| Crystal | Symmetry | Case | Functional | Remark | Relaxation volume (charge +3, Fermi level at the valence band top) [Å³] | Relaxation volume (charge +3, Fermi level at the conduction band bottom) [Å³] |
|---|---|---|---|---|---|---|
| monoclinic HfO2 | P21/c | interstitial Ti, in its lowest form at each charge | DD-r2SCAN | not checked against measurements | 6.9 | 10.7 |